| formula | space group | case | functional | remark | result |
|---|---|---|---|---|---|
| TeI4 | I41/amd | +2.4% biaxial strain in the (001) plane | rev-vdW-DF2 | - | hole mass (harmonic mean over directions) 1.458 m_e; energy relative to the unstrained cell 2.739 meV/atom; mean in-plane stress, positive in tension 0.429 GPa |
| Be3Hg3SeTe5 | P3m1 | -1% strain applied along the [0001] axis | PET-OMAD-S (machine-learned potential) | - | volume 26.9 Å³/atom |
| Co4Ni | Immm | -1.6% biaxial strain in the (100) plane | r²SCAN | - | lattice constant a 2.492 Å; lattice constant b 3.454 Å; lattice constant c 12.18 Å; density 9.326 g/cm³; mean distance to the nearest neighbour 2.426 Å; shortest distance from Co to its first shell of neighbours 2.424 Å |
| Hf4Te5S | C2/m | - | r²SCAN | doubtful | volume 26.0 Å³/atom |
| CsGaCl3 (cesium gallium chloride) | Fm-3m | - | r2SCAN+D3(BJ) | doubtful: it includes the strain energy of another functional's geometry | energy relative to the Pm-3m structure -48.93 meV/atom |
| Tb3Cr4Ni9C2 | P6/mmm | - | GGA-PBE | - | formation energy -0.11 eV/atom |
| Nb5Se4 (niobium selenide) | I4/m | biaxially strained by +2% in the (110) plane | MACE-MPA-0 (machine-learned potential) | - | energy relative to the unstrained cell 8.886 meV/atom; mean in-plane stress, positive in tension 3.639 GPa |
| Cu4Ag2PdIn3Sn2 | Pm | - | r²SCAN | - | density of states within about 0.4 eV of the Fermi level 0.341 states/eV per atom |
| TiSHBr | R3m | - | rVV10 | - | hole mass (harmonic mean over directions) 1.718 m_e; shear modulus (Hill average) 25.12 GPa; Young's modulus (Hill average) 64.31 GPa; elastic constant C11 160.8 GPa; elastic constant C12 50.90 GPa |
| Bi2SO5 | P1 | at 7.5 GPa | HSE06 | - | computed smallest direct gap 4.175 eV; hole mass (harmonic mean over directions) 1.278 m_e |
| CeRu2As2 (cerium ruthenium arsenide) | I4/mmm | biaxially strained by +1% in the (001) plane | PET-OMat-S (machine-learned potential) | - | energy relative to the unstrained cell 2.357 meV/atom; mean in-plane stress, positive in tension 2.074 GPa |
| PbMn2F6 | P-31m | spins alternating (11-20) planes | LAK | - | largest spin moment on one atom 4.600 μB |
| intermetallic MoCu4 | I4/m | - | r²SCAN | - | density of states within about 0.2 eV of the Fermi level 0.786 states/eV per atom |
| intermetallic Au2AgIn | I4/mmm | - | optB86b-vdW | - | computed band gap 0.00 eV |
| Cd2Be5S7 | R3m | - | GGA-PBEsol | - | volume 16.8 Å³/atom |
| intermetallic CoPt2Al2 | Imm2 | - | r²SCAN | - | volume 13.7 Å³/atom |